Computed values

r2SCAN meta-GGA gives an In atom (bonded to 5 O; to 6 O without the defect; 2.68 Å from the defect) at an O vacancy (charge 0; the missing O was bonded to 3 In and 1 Ga; nearest metals Ga at 1.6 Å, In at 2.0 Å, In at 2.3 Å, In at 2.7 Å and Ga at 3.4 Å) in amorphous In-Ga oxide (In:Ga = 3:1) (remark: not checked against measurements; a learned potential made the glass; it may ionize in a larger cell; with the core hole its sign may differ) an initial-state ΔBE(In 1s) vs. the In mean in the defect-free film of 0.02 eV and an In 1s binding energy shift in the initial-state approximation, relative to the same atom without the defect of 0.04 eV.
ωB97M-V//ωB97X-D3(BJ) predicts that gaseous Se(NEt2)(OH) (name: (diethylamido)(hydroxo)selenium) has a Se 4p character of the excess-electron orbital in the relaxed anion of 52 %, a N 2p character of the excess-electron orbital in the relaxed anion of 20 %, an O 2p character of the excess-electron orbital in the relaxed anion of 17 %, a H 1s character of the excess-electron orbital in the relaxed anion of 4 % and an rms radius of the anion orbital holding the extra electron after geometry relaxation of 1.9 angstrom.
PBEsol at r²SCAN's lattice gives the N_P–v_P pair in zinc-blende gallium monophosphide (space group F-43m, No. 216) (charge +3, Cs symmetry, local vibrational mode: the 2nd highest of 3) a vibrational wavenumber in the harmonic approximation using a cell with 64 sites and a single k point of 476 cm^-1.
optB86b-vdW on r²SCAN geometries predicts that Mg on Ir's site in IrO2 (space group P42/mnm) (rich limits set by the pure elements or spontaneous vacancies, ignoring other compounds) (remark: not checked against measurements) has a dissolution energy of Mg from bulk Mg (Ir-rich) of -4.12 eV and a dissolution energy of Mg from bulk Mg (O-rich) of -6.96 eV.
rev-vdW-DF2 gives the band of the Si-O stretch of OH bonded to Si (2 modes per cell) at the reacting site before the step Hf-O-H* + GaMe3 → Hf-O-GaMe2* + CH4 (earlier: HfCl4 binds at O-H and loses Cl as HCl, then H2O replaces the grafted group's Cl with OH, releasing HCl (three times)) on Q³ α-cristobalite SiO2(101) surface (4.9 SiOH nm⁻²) (1.6 nm² cell) (remark: not checked against measurements) an infrared band strength per cell for out-of-plane polarisation of 100 km/mol.
LAK on r²SCAN geometries predicts that an O atom (bonded to 3 In; 3.25 Å from the defect) at an O vacancy (charge 0; the missing O was bonded to 3 In and 1 Zn; nearest metals In at 1.8 Å, In at 2.1 Å, Zn at 2.4 Å, In at 2.4 Å and Ga at 2.9 Å) in amorphous oxide with a metal composition of In:Ga:Zn = 3:1:1 (remark: such values missed their lab check; a learned potential made the glass) has a C_Q(¹⁷O) of 3.51 MHz.
r2SCAN meta-GGA predicts that a Nb_Al center in cubic RhAl (rhodium aluminide) (space group Pm-3m, No. 221) has a Bader charge on Nb of 1.44 e, a magnetic moment on the Nb atom of 0 μ_B, a defect relaxation volume of 7.7 Å³, a d_min(Nb-Rh) of 2.61 angstrom and a d_min(Nb-Al) of 3.01 angstrom.
optB88-vdW on rev-vdW-DF2 geometries gives an ordered monolayer of the phosphonic acid C7H9O3P (R-PO(OH)2 → RPO3H* + ½ H2, R = benzyl) on bare (111)-oriented gold surface (remark: this kind of calculation missed its lab check; without the herringbone reconstruction) a grafting density giving the lowest per-molecule energy (of 3.43, 3.92 and 4.58) of 3.43 molecules/nm².
PBEsol ΔSCF on r²SCAN+rVV10 geometries gives a surface Rh atom (bonded to 9 Rh, and to C and Cr of the adsorbate; level with the adsorbate-free surface's top heavy atom; one of 3 alike) beside reacted Cr(CO)6 (split into C4CrO4 (on Rh) and 2 × CO (on Rh)) on bare (111)-oriented rhodium surface (coverage 1.01 per nm²) (remark: its lab check passed, but had no case like this; other products may be lower) a Rh 3d5/2 binding energy (referenced to the Fermi level, calibrated to one measured line) of 307.23 eV and a Rh 3d5/2 binding energy shift relative to the substrate peak of 0.01 eV.
HSE06 hybrid DFT predicts that a Ca_Nb center in B-diniobium pentoxide (remark: this charge state isn't settled) has a magnitude of the Ca displacement from its lattice site for defect charge -1 of 0.06 angstrom.
PBEsol on HSE06 geometries gives Si on C's site next to interstitial O in 4H-SiC (space group P63mc) (4H polytype, charge -1, spin 1/2, on the hexagonal site of C, about Cs symmetry, nucleus: C with 4 Si at 1.86 to 1.89 Å, 3.28 Å from the atom with the most spin) (remark: this charge is never the stable one) a ¹³C Fermi contact term a of 21.9 MHz, a b(¹³C) (where A∥ = a + 2b) of 4.10 MHz and a spin density integrated over the atom's Voronoi cell of 0.043 electrons.
r2SCAN meta-GGA predicts that S on O's site in HfZrO4 (space group Pc) (on the O site with 2 Hf + 1 Zr neighbours at a mean 2.11 Å, net spin 1 μB at charge +1 and 0 μB at charge 0) (remark: one charge is never the lowest (negative U); such energies were too low in their lab check) has a vertical PL energy, conduction band electron captured by the defect at q = +1 of 2.69 eV and an optical ionization energy (vertical) for electron detrapping from charge 0 of 4.37 eV.
PBE0-D3(BJ)/SMD//B3LYP-D4 predicts that the aqueous-phase oxidation of the germanium–silicon bond in GeH(SiH3)(OH)-SiH3 (a model cluster for SiGe) using H2O2 as the oxidant along with HCl (3 further explicit waters, etchant at 1 mol/L, its parts already together, multistep oxidation) (remark: this method missed its lab check; ωB97M-V's barriers for Ge and SiGe are far above those from measured etch rates) has a ΔG‡ at 25 °C (maximum rise in G from the reactants or any prior minimum) of 88.6 kJ mol⁻¹ and a common logarithm of the transition-state theory (TST) rate per bond per second with 1 molar pre-associated etchant at 25 °C of -2.7.
HSE06 on r²SCAN geometries predicts that an In atom (bonded to 5 O; 3.56 Å from the defect) at interstitial H (charge -1; as H on metal; nearest metals Zn at 1.7 Å, In at 1.9 Å, Zn at 2.9 Å, Zn at 3.3 Å and Zn at 3.4 Å) in amorphous In-Zn-O with In:Zn = 1:1 (remark: such values missed their lab check, which had only other elements; a learned potential made the glass; usually not the lowest form at this charge; includes a lasting rearrangement of the glass) has a nuclear quadrupole interaction constant C_Q(¹¹⁵In) of -178 MHz.
HSE06 hybrid DFT gives an Ir_Ga center in monoclinic InGaZnO4 (indium gallium zinc oxide) (space group P2/m, No. 10) (Ga and Zn ordered in rows, charge 0, spin 1, about Cs symmetry, nucleus: O with 2 Zn at 1.96 Å, 1 Ga at 2.04 Å and 1 Ir at 2.10 Å, 2.1 Å from the atom with the most spin) an isotropic hyperfine interaction with the oxygen-17 nucleus of -47.2 MHz, an A_dip(¹⁷O) (A∥ = A_iso + 2A_dip) of -8.11 MHz, a ¹⁷O CQ of -2.50 MHz, an asymmetry parameter η of 0.67, a spin density integrated over the atom's Voronoi cell of 0.200 electrons and an integrated s spin density inside the atomic PAW sphere of 0.012 electrons.
PBE0-D3(BJ)/SMD//B3LYP-D4 gives the oxidative attack of the ClO⁻ ion in water on the Si–Si bond of Si(OH)2-Si at a (100)-type edge of the hydrogen-terminated Si10 cage model of silicon (3 further explicit waters, etchant at 1 mol/L, one-step oxidation) (remark: this method missed its lab check; only the oxidant's O transfer was searched, and its Cl transfer may be much faster) a ΔG‡ at 25 °C (maximum rise in G from the reactants or any prior minimum) of 39.1 kJ mol⁻¹ and a log₁₀(k_TST/s⁻¹) per bond (25 °C, [etchant] = 1 M) of 5.9.
PBEsol on r²SCAN geometries predicts that Re on Ti's site in Ti2N (space group P42/mnm) (remark: not checked against measurements) has a defect formation energy of dissolved Re, chemical potentials fixed by bulk Re and bulk Ti of 1.74 eV.
HSE06-D3(BJ)//r²SCAN+rVV10 gives the ligand transfer F* + AlCl(CH3)2 → CH3* + AlFCl(CH3), which hands CH3 to a top Y atom (originally bonded to 3 O and 3 F) on fluorinated bixbyite Y2O3(111), F areal density 3.1 × 10¹⁴ cm⁻² (1.94 nm² cell) (remark: not checked against measurements; the reagent may bind far more strongly at the surface's O) an adsorption energy E_ads prior to reaction, with negative values for exothermic adsorption of -2.51 eV.
ωB97M-V/SMD//B3LYP-D4 predicts that the aqueous cleavage of the W-N bond of WO2(OH)-NHWO2OH (a cluster model of the oxidised surface of a nitride of W) by HF (3 further explicit waters, etchant at 1 mol/L, a path on which the metal first binds the new group) (remark: this method missed its lab check; includes the metal's uptake of water; the metal may hold too few waters; forms with a further bridge, which can be much lower, were left out) has a complexation free energy at 25 °C (reactant complex minus separated reactants) of -33.4 kJ mol⁻¹, a Gibbs free energy of the first transition state (W-F bond formation) relative to the separated reactants at 25 °C of -25.4 kJ mol⁻¹, a G(intermediate) − G(separated reactants) at 25 °C (bond intact, new non-aqua ligand on the metal) of -27.4 kJ mol⁻¹ and a ΔG of the product complex vs. separated reactants (25 °C) of -118.3 kJ mol⁻¹.
rev-vdW-DF2 gives the reaction Ti(CH3)2Cp2* + H* → Ti(CH3)2(Cp)* + CpH* on Si-terminated TiSi(210) (axes b < c < a) (remark: this method puts whole depositions too far uphill) a ΔEr (each adsorbed species calculated separately) of -0.56 eV.
HSE06 hybrid DFT gives a Mn_Al center in cubic aluminium arsenide (in its lowest form at each charge) (remark: not checked against measurements) a change in defect formation energy at -1.5% volumetric strain under hydrostatic deformation, charge state 0 of 29 meV, a change in defect formation energy at +1.5% volumetric strain under hydrostatic deformation, charge state 0 of -30 meV, a ΔEf at -2% biaxial strain in the (001) plane, lowest-energy defect orientation, q = 0 of -46 meV, a ΔEf at +2% biaxial strain in the (001) plane, lowest-energy defect orientation, q = 0 of -158 meV, a change in defect formation energy at -1% strain under uniaxial stress along [110] for charge state 0, most favorable orientation of -43 meV and a change in defect formation energy at +1% strain under uniaxial stress along [110] for charge state 0, most favorable orientation of -35 meV.
rev-vdW-DF2 gives C2H4 adsorbed on θ-CuAl2(101) (Al/Cu-terminated) a ΔZPE_ads of 0.01 eV, a net adsorbate charge (Bader partitioning of the electron density) of -1.27 e, a change in work function due to adsorption of one adsorbate per 1.41 nm² of -0.06 eV and a highest-frequency harmonic mode of the adsorbate of 2957 cm^-1.
r²SCAN molecular dynamics gives one impact of a neutral 25 eV Ar atom on AlN(0001) fully capped at the top Al atoms by NH2 (three in four) and NH3 (one in four) (incident along the normal, aimed at a point 0.1 Å from the highest Al atom, on a line that passes 0.75 Å from H 0.6 Å above the top and 0.90 Å from H 0.5 Å above the top, slab at 0 K) (remark: not checked against measurements; one trajectory, not a mean) a final number of broken substrate bonds of 0.00.
HSE06 hybrid DFT predicts that a-ZrO2/a-SiO2 interface with a nearby oxygen vacancy (4.7 Å into the amorphous ZrO2 from interface 2, at a site bonded to 2 Zr) (remark: one site in one model; a metastable level; the glass itself may hold the carrier; includes a wider rearrangement of the stack; not converged with the cell's size; an unsure charge correction; a lower structure may be missing; this method missed its lab check) has a defect level (+2/+1) above EV of a-ZrO2 of 4.55 eV, an Ec − E(+2/+1), amorphous ZrO2 of 0.51 eV, a defect level (+2/+1) above EV of a-SiO2 of 5.10 eV and an Ec − E(+2/+1), amorphous SiO2 of 2.38 eV.
ωB97M-V/C-PCM//B3LYP-D4 predicts that the aqueous cleavage of the Si-Si bond of SiH(OSiH3)(SiH3)-SiH3 (a cluster model of silicon's native oxide) by HF with H3O⁺ (3 further explicit waters, etchant at 1 mol/L, its parts already together, direct path with no adduct) (remark: this method missed its lab check) has a complexation free energy at 25 °C (reactant complex minus separated reactants) of 38.6 kJ mol⁻¹, a Gibbs energy of activation Δ‡G at 25 °C referenced to the separated reactants (Si–F bond making, Si–Si bond breaking, 4 hydrogen transfers) of 158.1 kJ mol⁻¹ and a ΔG of the product complex vs. separated reactants (25 °C) of -85.6 kJ mol⁻¹.
DFT (PBEsol) gives randomly placed Ti atoms on Al sites in RuAl (space group Pm-3m) (11.8 per 100 lattice sites, or 24% of the Al sites) an RMS atomic displacement from lattice sites of 0.03 angstrom and a maximum principal strain of any cell against the equal-volume ideal crystal, uncertainty up to 2 percentage points of 0.1 %.
transition-state theory on r²SCAN+rVV10 predicts that the etch step (*Ge)GeH3 + *Ge-H → *Ge + *Ge + GeH4(g) (GeH4 leaving, with a neighbour's H; once the site has reacted with 2 H2) on Ge(111) surface with each topmost Ge atom bonded to one H atom (1.25 nm² cell) (remark: this method missed its lab check on barriers) has a log₁₀[k(25 °C)/s⁻¹] for the barrier-crossing step of -6.6, a log₁₀[k(250 °C)/s⁻¹] for the barrier-crossing step of 2.2 and a log₁₀[k(600 °C)/s⁻¹] for the barrier-crossing step of 6.9.
Measurements on the (100) surface of Pt (Fm-3m) find a work function of 5.8 eV ((100) face). DFT (PBEsol) predicts that a (100)-oriented surface of cubic Pt (platinum) (space group Fm-3m, No. 225) (unreconstructed) (remark: not checked against measurements) has a work function φ of 5.81 eV.
HSE06 (partly with r²SCAN force constants) + T-matrix predicts that a H_As center in zinc-blende gallium monoarsenide (space group F-43m, No. 216) (charge -2, H relaxed off the site, like an interstitial beside a vacancy) (remark: not checked against measurements; the defect's scattering is probably a little low; a charged defect's resonance can depend on the cell's size; from a small supercell, whose images affect the defect strongly; rough, as an atom is too loosely held to be harmonic) has a lowest resonant phonon-scattering frequency, sharp or broad, from the scattering phase shifts of 0.60 THz.
HSE06 hybrid DFT predicts that an N vacancy with added OH near the interface of Al2O3 on GaN(0001) (1.5 Å into the GaN from interface 1, the Ga face, (0001), of GaN against Al2O3) (remark: one site in one model; the passivant doesn't stay bonded at the defect; not checked against measurements) has a binding energy of OH at the defect relative to a free OH radical (positive if bound), same charge 0 before and after of 4.69 eV.
r²SCAN-D4/SMD//B3LYP-D4 predicts that the aqueous oxidation of the Si-H bond of Si(OSiH3)(SiH3)2-H (a cluster model of silicon's native oxide) by peracetic acid with HF (3 further explicit waters, etchant at 1 mol/L, its parts already together, an alternative to the lowest path found, one-step oxidation) (remark: this method missed its lab check) has a ΔG‡ at 25 °C (maximum rise in G from the reactants or any prior minimum) of 79.5 kJ mol⁻¹.
harmonic transition-state theory on r²SCAN+rVV10//rev-vdW-DF2 predicts that splitting of Hf(HF)(NH)F* into Hf(NH)F* + HF* on the mixed hafnium/nitrogen-terminated HfN(100) surface (remark: the same calculation in rev-vdW-DF2 missed its lab check on barriers; freeing the products takes more than this barrier; a reactant or product has no intact minimum) has a log₁₀ of the forward rate constant kf (s⁻¹) at 200 °C of 8.8, a log₁₀ of the forward rate constant kf (s⁻¹) at 300 °C of 9.5 and a log₁₀ of the forward rate constant kf (s⁻¹) at 400 °C of 10.0.